Within rVV10, a neutral vacancy on the F sublattice (6-fold site) in LaF2I [R-3m] (32-atom supercell) is found to have a net spin magnetization integrated over the cell of 1 μB and a highest spin magnetic moment among all atomic sites of 0.107 μB.